TaMn4Ir (F-43m) by r2SCAN -> real part ε_1 of the complex permittivity for 633 nm light 1.5, Im(ε) at 633 nm 38
NiRu3Ga4 (Pmmm) by r2SCAN -> real part ε_1 of the complex permittivity for 633 nm light 2.1, Im(ε) at 633 nm 15
Ta2LaBa3O9 (P-3m1) by r2SCAN -> real part ε_1 of the complex permittivity for 633 nm light 2.2, Im(ε) at 633 nm 0.37
SrYB12 (Fm-3m) by r2SCAN -> real part ε_1 of the complex permittivity for 633 nm light 4.2, Im(ε) at 633 nm 1.1